Relaxed structures from a DFT study of Sn at the Σ7 (0001) twist grain boundary in hcp Ru

They can include metastable forms and reference structures, such as a clean host or a free molecule. Learned potentials proposed many of the starting structures, and made any amorphous part.

A periodic cell (Ru251Sn), relaxed in r2SCAN with the first 42 atoms held:
252
Lattice="12.3917 0 0 -6.1959 10.7316 0 0 0 25.8435" pbc="T T T"
Ru 8.261 0 1.094
Ru 2.065 3.577 1.094
Ru -4.131 7.154 1.094
Ru 5.596 0.525 1.155
Ru 2.943 1.006 1.155
Ru 0.365 1.547 1.186
Ru 10.049 2.046 1.155
Ru 7.354 2.487 1.186
Ru 4.674 3.119 1.186
Ru -0.6 4.102 1.155
Ru 9.139 4.584 1.155
Ru 6.561 5.124 1.186
Ru 3.853 5.623 1.155
Ru 1.158 6.065 1.186
Ru -1.523 6.697 1.186
Ru 5.596 7.679 1.155
Ru 2.943 8.161 1.155
Ru 0.365 8.702 1.186
Ru -2.343 9.2 1.155
Ru -5.039 9.642 1.186
Ru 4.674 10.274 1.186
Ru 4.131 0 24.749
Ru 6.796 0.525 24.688
Ru 9.449 1.006 24.688
Ru -0.365 1.547 24.658
Ru 2.343 2.046 24.688
Ru 5.038 2.487 24.658
Ru 7.718 3.119 24.658
Ru -2.065 3.577 24.749
Ru 0.6 4.102 24.688
Ru 3.253 4.584 24.688
Ru 5.831 5.124 24.658
Ru 8.539 5.623 24.688
Ru -1.158 6.065 24.658
Ru 1.522 6.697 24.658
Ru 4.131 7.154 24.749
Ru 6.796 7.679 24.688
Ru -2.943 8.161 24.688
Ru -0.365 8.702 24.658
Ru 2.343 9.2 24.688
Ru 5.038 9.642 24.658
Ru -4.674 10.274 24.658
Ru 1.484 7.65 3.249
Ru -1.172 8.195 3.25
Ru 4.129 0 3.297
Ru 1.485 0.495 3.252
Ru 11.219 1.04 3.251
Ru 8.562 1.527 3.255
Ru 5.88 2.044 3.254
Ru 3.235 2.553 3.255
Ru 0.59 3.076 3.25
Ru 10.323 3.578 3.295
Ru 7.682 4.072 3.254
Ru 5.024 4.616 3.253
Ru 2.368 5.105 3.25
Ru -0.316 5.622 3.265
Ru -2.961 6.128 3.251
Ru 6.786 6.653 3.254
Ru 4.13 7.155 3.294
Ru -3.829 8.682 3.253
Ru 5.88 9.198 3.252
Ru 3.234 9.706 3.253
Ru 0.589 10.229 3.256
Ru 8.259 -0.001 5.362
Ru 5.603 0.51 5.379
Ru 2.953 1.023 5.378
Ru 0.303 1.53 5.383
Ru 10.026 2.044 5.375
Ru 7.37 2.55 5.389
Ru 4.716 3.072 5.391
Ru 2.065 3.578 5.367
Ru -0.593 4.085 5.375
Ru 9.146 4.598 5.386
Ru 6.497 5.111 5.39
Ru 3.838 5.622 5.374
Ru 1.176 6.127 5.389
Ru -1.482 6.652 5.387
Ru 8.256 7.154 5.359
Ru 5.604 7.664 5.375
Ru 2.953 8.179 5.375
Ru 0.298 8.689 5.395
Ru -2.364 9.204 5.376
Ru -5.021 9.704 5.387
Ru 4.715 10.225 5.384
Ru 1.477 0.504 7.524
Ru 11.21 1.025 7.517
Ru 8.551 1.529 7.537
Ru 5.89 2.045 7.528
Ru 3.238 2.561 7.544
Ru 0.597 3.059 7.515
Ru 10.309 3.571 7.534
Ru 7.675 4.083 7.536
Ru 5.017 4.606 7.528
Ru 2.37 5.104 7.52
Ru -0.309 5.625 7.537
Ru -2.969 6.13 7.52
Ru 6.78 6.646 7.538
Ru 1.475 7.673 7.507
Ru -1.183 8.194 7.514
Ru -3.84 8.686 7.535
Ru 5.891 9.2 7.525
Ru 3.241 9.712 7.535
Ru 0.584 10.219 7.543
Ru 4.126 0.001 7.558
Ru 4.128 7.157 7.553
Ru 0.314 1.534 9.649
Ru 2.052 3.586 9.626
Ru -0.588 4.042 9.591
Ru 1.2 6.13 9.599
Ru -1.514 6.681 9.616
Ru 8.255 7.153 9.613
Ru 2.957 8.184 9.65
Ru 2.06 10.729 9.619
Ru 5.601 0.506 9.663
Ru 2.957 1.032 9.66
Ru 10.02 2.051 9.654
Ru 7.362 2.537 9.663
Ru 4.708 3.085 9.663
Ru 9.16 4.604 9.673
Ru 6.505 5.11 9.667
Ru 3.825 5.629 9.654
Ru 5.597 7.66 9.662
Ru 0.303 8.681 9.673
Ru -2.378 9.207 9.665
Ru -5.028 9.69 9.663
Ru 4.706 10.237 9.661
Ru 1.507 0.481 11.717
Ru 11.239 1.087 11.721
Ru 5.829 2.037 11.736
Ru 7.71 4.028 11.741
Ru 5.012 4.669 11.729
Ru 1.537 7.661 11.742
Ru 5.83 9.187 11.736
Ru 4.138 0 11.823
Ru 8.55 1.537 11.76
Ru 3.256 2.592 11.768
Ru 0.647 2.972 11.796
Ru 10.243 3.495 11.842
Ru 2.383 5.102 11.797
Sn -0.392 5.606 11.783
Ru -3.041 6.15 11.792
Ru 6.793 6.638 11.761
Ru 4.121 7.162 11.834
Ru -1.18 8.328 11.775
Ru -3.867 8.683 11.77
Ru 3.245 9.703 11.76
Ru 0.596 10.208 11.761
Ru 8.265 0 14.016
Ru 2.082 3.562 14.033
Ru -4.131 7.159 14.035
Ru 10.874 0.46 14.101
Ru 1.164 1.083 14.118
Ru 3.855 1.526 14.077
Ru 6.562 2.029 14.113
Ru 9.134 2.572 14.091
Ru -0.606 3.049 14.071
Ru 4.68 4.037 14.115
Ru 7.354 4.667 14.113
Ru -2.344 5.111 14.114
Ru 2.952 6.158 14.097
Ru 5.599 6.628 14.08
Ru -1.524 7.598 14.121
Ru 1.176 8.24 14.129
Ru 3.857 8.687 14.079
Ru 6.564 9.184 14.114
Ru -3.256 9.727 14.08
Ru -0.597 10.2 14.075
Ru 0.401 5.605 14.201
Ru 6.792 0.5 16.18
Ru 9.437 1.024 16.183
Ru -0.314 1.538 16.174
Ru 2.375 2.046 16.186
Ru 5.029 2.535 16.179
Ru 7.681 3.081 16.185
Ru -2.061 3.575 16.233
Ru 0.597 4.058 16.203
Ru 3.244 4.601 16.189
Ru 5.885 5.111 16.182
Ru 8.568 5.626 16.189
Ru -1.174 6.116 16.204
Ru 1.501 6.673 16.205
Ru 4.14 7.156 16.23
Ru 6.788 7.656 16.186
Ru -2.954 8.18 16.182
Ru -0.31 8.689 16.187
Ru 2.376 9.208 16.183
Ru 5.03 9.695 16.18
Ru -4.707 10.235 16.184
Ru -2.06 10.728 16.222
Ru 8.264 0 18.29
Ru 10.917 0.505 18.318
Ru 1.179 1.026 18.32
Ru 3.839 1.529 18.308
Ru 6.499 2.042 18.318
Ru 9.149 2.553 18.308
Ru -0.59 3.064 18.315
Ru 2.071 3.573 18.294
Ru 4.721 4.081 18.321
Ru 7.375 4.604 18.321
Ru -2.36 5.106 18.317
Ru 0.306 5.619 18.326
Ru 2.959 6.131 18.313
Ru 5.609 6.643 18.311
Ru -4.128 7.155 18.292
Ru -1.476 7.66 18.324
Ru 1.181 8.186 18.325
Ru 3.839 8.687 18.308
Ru 6.499 9.198 18.318
Ru -3.24 9.708 18.308
Ru -0.588 10.222 18.309
Ru 4.132 -0.001 20.483
Ru 6.789 0.509 20.466
Ru 9.441 1.022 20.466
Ru -0.3 1.532 20.455
Ru 2.364 2.045 20.466
Ru 5.021 2.548 20.456
Ru 7.676 3.071 20.457
Ru -2.064 3.577 20.484
Ru 0.594 4.084 20.469
Ru 3.246 4.599 20.469
Ru 5.897 5.11 20.456
Ru 8.558 5.623 20.468
Ru -1.175 6.127 20.457
Ru 1.483 6.65 20.456
Ru 4.133 7.155 20.484
Ru 6.79 7.664 20.466
Ru -2.952 8.177 20.468
Ru -0.3 8.688 20.458
Ru 2.365 9.201 20.467
Ru 5.021 9.704 20.456
Ru -4.715 10.226 20.456
Ru 8.261 0 22.549
Ru 2.066 3.576 22.548
Ru -4.13 7.154 22.549
Ru 10.906 0.494 22.591
Ru 1.171 1.038 22.591
Ru 3.828 1.526 22.59
Ru 6.51 2.042 22.591
Ru 9.155 2.55 22.589
Ru -0.591 3.075 22.59
Ru 4.711 4.071 22.591
Ru 7.367 4.615 22.591
Ru -2.368 5.103 22.591
Ru 0.315 5.62 22.591
Ru 2.96 6.128 22.591
Ru 5.606 6.653 22.59
Ru -1.485 7.648 22.591
Ru 1.171 8.193 22.592
Ru 3.828 8.681 22.59
Ru 6.511 9.197 22.591
Ru -3.236 9.705 22.59
Ru -0.591 10.23 22.589

A periodic cell (Ru251Sn), relaxed in r2SCAN with the first 42 atoms held:
252
Lattice="12.3917 0 0 -6.1959 10.7316 0 0 0 25.8435" pbc="T T T"
Ru 8.261 0 1.094
Ru 2.065 3.577 1.094
Ru -4.131 7.154 1.094
Ru 5.596 0.525 1.155
Ru 2.943 1.006 1.155
Ru 0.365 1.547 1.186
Ru 10.049 2.046 1.155
Ru 7.354 2.487 1.186
Ru 4.674 3.119 1.186
Ru -0.6 4.102 1.155
Ru 9.139 4.584 1.155
Ru 6.561 5.124 1.186
Ru 3.853 5.623 1.155
Ru 1.158 6.065 1.186
Ru -1.523 6.697 1.186
Ru 5.596 7.679 1.155
Ru 2.943 8.161 1.155
Ru 0.365 8.702 1.186
Ru -2.343 9.2 1.155
Ru -5.039 9.642 1.186
Ru 4.674 10.274 1.186
Ru 4.131 0 24.749
Ru 6.796 0.525 24.688
Ru 9.449 1.006 24.688
Ru -0.365 1.547 24.658
Ru 2.343 2.046 24.688
Ru 5.038 2.487 24.658
Ru 7.718 3.119 24.658
Ru -2.065 3.577 24.749
Ru 0.6 4.102 24.688
Ru 3.253 4.584 24.688
Ru 5.831 5.124 24.658
Ru 8.539 5.623 24.688
Ru -1.158 6.065 24.658
Ru 1.522 6.697 24.658
Ru 4.131 7.154 24.749
Ru 6.796 7.679 24.688
Ru -2.943 8.161 24.688
Ru -0.365 8.702 24.658
Ru 2.343 9.2 24.688
Ru 5.038 9.642 24.658
Ru -4.674 10.274 24.658
Ru 11.219 1.04 3.249
Ru 4.127 0.002 3.299
Ru 1.485 0.494 3.251
Ru 8.563 1.528 3.256
Ru 5.88 2.044 3.254
Ru 3.235 2.55 3.251
Ru 0.59 3.076 3.265
Ru 10.325 3.577 3.293
Ru 7.68 4.071 3.253
Ru 5.023 4.617 3.252
Ru 2.366 5.105 3.251
Ru -0.316 5.622 3.251
Ru -2.962 6.13 3.252
Ru 6.785 6.653 3.253
Ru 4.128 7.154 3.297
Ru 1.483 7.648 3.254
Ru -1.173 8.196 3.254
Ru -3.83 8.682 3.254
Ru 5.879 9.197 3.251
Ru 3.234 9.707 3.254
Ru 0.589 10.231 3.256
Ru 8.259 0 5.361
Ru 5.603 0.508 5.38
Ru 2.951 1.021 5.386
Ru 0.301 1.531 5.384
Ru 10.028 2.046 5.383
Ru 7.372 2.549 5.388
Ru 4.717 3.071 5.385
Ru 2.064 3.579 5.363
Ru -0.593 4.089 5.375
Ru 9.145 4.599 5.375
Ru 6.495 5.11 5.386
Ru 3.832 5.625 5.375
Ru 1.173 6.126 5.394
Ru -1.481 6.652 5.383
Ru 8.258 7.154 5.359
Ru 5.603 7.662 5.375
Ru 2.95 8.177 5.378
Ru 0.3 8.688 5.391
Ru -2.364 9.202 5.378
Ru -5.019 9.702 5.385
Ru 4.712 10.223 5.387
Ru 1.479 0.5 7.517
Ru 11.201 1.023 7.508
Ru 8.558 1.533 7.543
Ru 5.892 2.043 7.525
Ru 3.247 2.55 7.521
Ru 0.583 3.067 7.541
Ru 10.312 3.576 7.537
Ru 7.667 4.084 7.523
Ru 5.014 4.605 7.525
Ru 2.361 5.116 7.523
Ru -0.308 5.632 7.518
Ru -2.959 6.134 7.534
Ru 6.782 6.645 7.534
Ru 1.472 7.655 7.533
Ru -1.182 8.186 7.525
Ru -3.839 8.685 7.537
Ru 5.89 9.197 7.524
Ru 3.236 9.708 7.538
Ru 0.587 10.223 7.539
Ru 4.122 0.005 7.561
Ru 4.126 7.156 7.552
Ru 8.257 0 9.619
Ru 0.302 1.508 9.608
Ru 2.08 3.58 9.581
Ru -0.618 4.105 9.609
Ru -1.495 6.669 9.65
Ru 8.255 7.152 9.616
Ru 5.602 0.497 9.662
Ru 2.948 1.032 9.68
Ru 10.029 2.052 9.664
Ru 7.368 2.535 9.662
Ru 4.71 3.078 9.657
Ru 9.147 4.601 9.654
Ru 6.503 5.11 9.66
Ru 3.826 5.628 9.654
Ru 1.164 6.107 9.668
Ru 5.601 7.655 9.659
Ru 2.954 8.177 9.664
Ru 0.312 8.689 9.662
Ru -2.372 9.207 9.662
Ru -5.028 9.69 9.657
Ru 4.706 10.232 9.652
Ru 11.189 1.019 11.743
Ru 5.835 2.022 11.726
Ru 7.718 4.039 11.726
Ru 5.03 4.664 11.73
Ru 1.507 7.611 11.733
Ru -1.153 8.229 11.726
Ru 5.834 9.188 11.727
Ru 4.133 0.005 11.832
Ru 1.554 0.385 11.777
Ru 8.542 1.531 11.772
Ru 3.326 2.556 11.788
Sn 0.629 3.063 11.842
Ru 10.242 3.599 11.836
Ru 2.394 5.161 11.776
Ru -0.393 5.683 11.757
Ru -2.954 6.137 11.756
Ru 6.794 6.624 11.764
Ru 4.12 7.136 11.823
Ru -3.867 8.68 11.758
Ru 3.261 9.738 11.755
Ru 0.598 10.204 11.768
Ru -4.131 7.155 14.015
Ru 2.068 10.73 14.02
Ru 10.876 0.471 14.138
Ru 1.155 1.066 14.139
Ru 3.862 1.53 14.098
Ru 6.557 2.031 14.109
Ru 9.142 2.574 14.079
Ru -0.643 3.047 14.149
Ru 2.115 3.608 14.101
Ru 4.684 4.041 14.113
Ru 7.361 4.67 14.107
Ru -2.342 5.114 14.083
Ru 0.377 5.609 14.115
Ru 2.953 6.15 14.099
Ru 5.601 6.631 14.078
Ru -1.513 7.613 14.113
Ru 1.161 8.241 14.111
Ru 3.858 8.694 14.076
Ru 6.556 9.193 14.111
Ru -3.248 9.728 14.072
Ru -0.593 10.202 14.084
Ru 6.791 0.502 16.18
Ru 9.432 1.024 16.195
Ru -0.311 1.525 16.206
Ru 2.377 2.042 16.195
Ru 5.032 2.539 16.186
Ru 7.684 3.084 16.178
Ru -2.065 3.58 16.238
Ru 0.598 4.084 16.195
Ru 3.25 4.607 16.196
Ru 5.891 5.114 16.181
Ru 8.569 5.63 16.18
Ru -1.164 6.117 16.188
Ru 1.491 6.661 16.187
Ru 4.141 7.159 16.226
Ru 6.793 7.656 16.179
Ru -2.955 8.179 16.178
Ru -0.309 8.687 16.181
Ru 2.375 9.205 16.18
Ru 5.027 9.689 16.188
Ru -4.705 10.236 16.184
Ru -2.059 10.726 16.228
Ru 10.914 0.503 18.324
Ru 1.18 1.025 18.325
Ru 3.839 1.53 18.31
Ru 6.501 2.043 18.32
Ru 9.147 2.554 18.312
Ru -0.589 3.068 18.318
Ru 2.069 3.576 18.299
Ru 4.724 4.082 18.322
Ru 7.377 4.604 18.319
Ru -2.36 5.111 18.308
Ru 0.306 5.62 18.318
Ru 2.958 6.134 18.308
Ru 5.61 6.646 18.307
Ru -4.127 7.154 18.289
Ru -1.476 7.66 18.318
Ru 1.181 8.183 18.319
Ru 3.836 8.684 18.311
Ru 6.501 9.197 18.319
Ru -3.239 9.706 18.308
Ru -0.587 10.222 18.308
Ru 2.066 10.729 18.292
Ru 6.789 0.509 20.467
Ru 9.44 1.022 20.469
Ru -0.3 1.531 20.459
Ru 2.365 2.046 20.469
Ru 5.022 2.549 20.459
Ru 7.677 3.072 20.456
Ru -2.064 3.578 20.484
Ru 0.594 4.087 20.466
Ru 3.246 4.6 20.468
Ru 5.897 5.111 20.456
Ru 8.56 5.623 20.466
Ru -1.174 6.127 20.457
Ru 1.481 6.649 20.459
Ru 4.134 7.154 20.483
Ru 6.79 7.663 20.465
Ru -2.95 8.176 20.466
Ru -0.299 8.688 20.455
Ru 2.364 9.2 20.468
Ru 5.022 9.703 20.458
Ru -4.714 10.225 20.457
Ru -2.062 10.73 20.484
Ru 8.261 -0.001 22.549
Ru -4.13 7.154 22.548
Ru 10.906 0.493 22.592
Ru 1.171 1.038 22.592
Ru 3.828 1.526 22.589
Ru 6.511 2.043 22.591
Ru 9.156 2.551 22.59
Ru -0.591 3.076 22.591
Ru 2.066 3.577 22.551
Ru 4.711 4.071 22.591
Ru 7.368 4.615 22.591
Ru -2.369 5.103 22.59
Ru 0.315 5.62 22.591
Ru 2.96 6.128 22.59
Ru 5.605 6.652 22.589
Ru -1.485 7.649 22.591
Ru 1.171 8.193 22.591
Ru 3.828 8.68 22.59
Ru 6.511 9.197 22.591
Ru -3.236 9.705 22.59
Ru -0.591 10.23 22.59

A periodic cell (Ru251Sn), relaxed in r2SCAN with the first 42 atoms held:
252
Lattice="12.3917 0 0 -6.1959 10.7316 0 0 0 25.8435" pbc="T T T"
Ru 8.261 0 1.094
Ru 2.065 3.577 1.094
Ru -4.131 7.154 1.094
Ru 5.596 0.525 1.155
Ru 2.943 1.006 1.155
Ru 0.365 1.547 1.186
Ru 10.049 2.046 1.155
Ru 7.354 2.487 1.186
Ru 4.674 3.119 1.186
Ru -0.6 4.102 1.155
Ru 9.139 4.584 1.155
Ru 6.561 5.124 1.186
Ru 3.853 5.623 1.155
Ru 1.158 6.065 1.186
Ru -1.523 6.697 1.186
Ru 5.596 7.679 1.155
Ru 2.943 8.161 1.155
Ru 0.365 8.702 1.186
Ru -2.343 9.2 1.155
Ru -5.039 9.642 1.186
Ru 4.674 10.274 1.186
Ru 4.131 0 24.749
Ru 6.796 0.525 24.688
Ru 9.449 1.006 24.688
Ru -0.365 1.547 24.658
Ru 2.343 2.046 24.688
Ru 5.038 2.487 24.658
Ru 7.718 3.119 24.658
Ru -2.065 3.577 24.749
Ru 0.6 4.102 24.688
Ru 3.253 4.584 24.688
Ru 5.831 5.124 24.658
Ru 8.539 5.623 24.688
Ru -1.158 6.065 24.658
Ru 1.522 6.697 24.658
Ru 4.131 7.154 24.749
Ru 6.796 7.679 24.688
Ru -2.943 8.161 24.688
Ru -0.365 8.702 24.658
Ru 2.343 9.2 24.688
Ru 5.038 9.642 24.658
Ru -4.674 10.274 24.658
Ru 4.129 0 3.298
Ru 1.485 0.496 3.253
Ru 11.22 1.041 3.252
Ru 8.563 1.527 3.252
Ru 5.881 2.044 3.253
Ru 3.236 2.551 3.254
Ru 0.59 3.076 3.252
Ru -2.066 3.578 3.307
Ru 7.681 4.071 3.251
Ru 5.024 4.616 3.252
Ru 2.367 5.104 3.253
Ru -0.317 5.621 3.251
Ru -2.961 6.128 3.252
Ru 6.786 6.654 3.252
Ru 4.13 7.155 3.294
Ru 1.484 7.649 3.252
Ru -1.173 8.194 3.253
Ru -3.829 8.682 3.254
Ru 5.881 9.198 3.252
Ru 3.235 9.706 3.252
Ru 0.59 10.231 3.254
Ru 5.603 0.509 5.378
Ru 2.953 1.022 5.378
Ru 0.302 1.533 5.394
Ru 10.03 2.044 5.377
Ru 7.372 2.549 5.393
Ru 4.716 3.071 5.387
Ru 2.067 3.576 5.358
Ru -0.59 4.087 5.377
Ru 9.147 4.6 5.377
Ru 6.495 5.11 5.385
Ru 3.834 5.623 5.375
Ru 1.177 6.128 5.385
Ru -1.48 6.65 5.393
Ru -4.131 7.157 5.358
Ru 5.604 7.663 5.375
Ru 2.952 8.176 5.375
Ru 0.3 8.687 5.388
Ru -2.362 9.201 5.377
Ru -5.019 9.704 5.387
Ru 4.717 10.224 5.384
Ru 2.062 10.73 5.358
Ru 1.474 0.507 7.532
Ru 11.218 1.024 7.515
Ru 8.549 1.527 7.524
Ru 5.894 2.044 7.531
Ru 3.242 2.554 7.537
Ru 0.595 3.065 7.524
Ru 7.666 4.08 7.515
Ru 5.013 4.605 7.524
Ru 2.361 5.109 7.532
Ru -0.303 5.628 7.514
Ru -2.956 6.139 7.524
Ru 6.784 6.646 7.532
Ru 1.478 7.663 7.524
Ru -1.18 8.18 7.531
Ru -3.837 8.687 7.536
Ru 5.893 9.196 7.524
Ru 3.24 9.708 7.532
Ru 0.587 10.222 7.536
Ru 4.128 0 7.555
Ru 10.324 3.577 7.56
Ru 4.128 7.154 7.551
Ru 8.258 0.001 9.614
Ru 10.019 2.026 9.622
Ru 2.062 3.576 9.614
Ru -0.572 4.089 9.623
Ru 9.134 4.616 9.623
Ru 6.502 5.116 9.645
Ru 1.176 6.116 9.645
Ru -4.132 7.154 9.614
Ru 4.705 10.229 9.645
Ru 5.599 0.503 9.661
Ru 2.957 1.022 9.661
Ru 0.31 1.535 9.661
Ru 7.366 2.538 9.661
Ru 4.706 3.08 9.661
Ru 3.825 5.627 9.66
Ru -1.489 6.657 9.661
Ru 5.602 7.655 9.662
Ru 2.958 8.18 9.661
Ru 0.311 8.69 9.661
Ru -2.368 9.206 9.661
Ru -5.025 9.691 9.661
Ru 1.517 0.457 11.73
Ru 11.266 0.989 11.741
Ru 5.828 2.032 11.731
Ru 7.609 4.055 11.741
Ru 5.048 4.671 11.724
Ru -0.297 5.689 11.742
Ru 1.516 7.598 11.724
Ru -1.16 8.242 11.729
Ru 5.816 9.194 11.726
Ru 4.128 0 11.829
Ru 8.469 1.487 11.785
Ru 3.239 2.569 11.762
Ru 0.67 3.017 11.785
Ru 2.329 5.105 11.763
Ru -2.952 6.227 11.784
Ru 6.802 6.622 11.762
Ru 4.129 7.155 11.823
Ru -3.85 8.677 11.763
Ru 3.251 9.735 11.762
Ru 0.602 10.216 11.761
Sn 10.324 3.577 11.893
Ru 2.069 3.581 14.028
Ru 8.259 7.154 14.028
Ru 2.071 10.728 14.028
Ru 10.88 0.468 14.141
Ru 1.153 1.097 14.111
Ru 3.854 1.531 14.078
Ru 6.574 2.032 14.11
Ru 9.124 2.536 14.144
Ru -0.56 3.053 14.145
Ru 4.686 4.037 14.109
Ru 7.362 4.655 14.141
Ru -2.361 5.141 14.145
Ru 0.356 5.606 14.139
Ru 2.942 6.151 14.072
Ru 5.596 6.623 14.072
Ru -1.522 7.602 14.111
Ru 1.158 8.233 14.108
Ru 3.862 8.687 14.072
Ru 6.557 9.19 14.107
Ru -3.249 9.722 14.078
Ru -0.597 10.208 14.078
Ru 4.133 0 16.219
Ru 6.789 0.501 16.183
Ru 9.435 1.014 16.205
Ru -0.307 1.528 16.203
Ru 2.372 2.05 16.184
Ru 5.025 2.538 16.18
Ru 7.677 3.082 16.203
Ru -2.063 3.577 16.23
Ru 0.604 4.084 16.206
Ru 3.244 4.604 16.182
Ru 5.883 5.113 16.181
Ru 8.557 5.633 16.206
Ru -1.165 6.122 16.203
Ru 1.491 6.659 16.181
Ru 4.133 7.155 16.218
Ru 6.786 7.659 16.182
Ru -2.956 8.181 16.183
Ru -0.311 8.691 16.18
Ru 2.37 9.199 16.182
Ru 5.026 9.69 16.181
Ru -4.706 10.235 16.18
Ru 10.914 0.503 18.32
Ru 1.181 1.025 18.322
Ru 3.837 1.529 18.308
Ru 6.496 2.042 18.322
Ru 9.151 2.555 18.317
Ru -0.591 3.068 18.317
Ru 2.074 3.576 18.296
Ru 4.719 4.081 18.318
Ru 7.372 4.605 18.32
Ru -2.36 5.107 18.317
Ru 0.305 5.621 18.32
Ru 2.957 6.131 18.307
Ru 5.605 6.647 18.307
Ru -4.132 7.16 18.296
Ru -1.477 7.663 18.322
Ru 1.178 8.181 18.318
Ru 3.835 8.683 18.307
Ru 6.499 9.198 18.318
Ru -3.241 9.711 18.308
Ru -0.592 10.221 18.308
Ru 2.063 10.725 18.296
Ru 4.132 0 20.483
Ru 6.787 0.508 20.468
Ru 9.44 1.021 20.47
Ru -0.3 1.532 20.461
Ru 2.364 2.045 20.468
Ru 5.02 2.55 20.458
Ru 7.675 3.072 20.461
Ru -2.064 3.577 20.483
Ru 0.594 4.087 20.47
Ru 3.245 4.601 20.468
Ru 5.895 5.111 20.455
Ru 8.558 5.624 20.47
Ru -1.175 6.128 20.461
Ru 1.481 6.649 20.455
Ru 4.132 7.154 20.483
Ru 6.787 7.663 20.468
Ru -2.952 8.178 20.468
Ru -0.3 8.688 20.457
Ru 2.364 9.199 20.467
Ru 5.02 9.703 20.455
Ru -4.716 10.226 20.458
Ru 2.066 3.576 22.549
Ru -4.131 7.154 22.549
Ru 2.065 10.73 22.549
Ru 10.906 0.493 22.592
Ru 1.171 1.039 22.591
Ru 3.827 1.526 22.59
Ru 6.51 2.042 22.591
Ru 9.155 2.551 22.592
Ru -0.592 3.075 22.591
Ru 4.71 4.071 22.591
Ru 7.366 4.616 22.592
Ru -2.369 5.103 22.592
Ru 0.315 5.62 22.592
Ru 2.959 6.128 22.59
Ru 5.604 6.653 22.59
Ru -1.486 7.649 22.591
Ru 1.17 8.193 22.592
Ru 3.827 8.68 22.59
Ru 6.51 9.197 22.592
Ru -3.237 9.706 22.59
Ru -0.592 10.23 22.59
